Simulation summary

At the optB88-vdW level, a neutral Se vacancy in Pd2AgSe4 (Fd-3m) (56-atom cell, μ_i = μ_i(pure element)) (remark: doubtful: it includes the strain energy of another functional's geometry) shows a formation energy of 1.01 eV.

According to SOGGA, a Ru atom occupying a Si lattice site in epsilon-FeSi (site fraction 1/16) (remark: doubtful: the moment doesn't fit the electron count, so bands are partly filled on this k-mesh) has a computed gap between filled and empty levels of 0.000 eV.

According to mBEEF, an Ag atom occupying an Au lattice site (12-fold site) in MgAu5Al (P4/mmm) (site fraction 1/20) (remark: doubtful: it includes the strain energy of another functional's geometry) has a substitution energy of 0.23 eV.

According to PBEsol, HgZn3S3Te (P3m1) has a volume of 22.8 Å³/atom.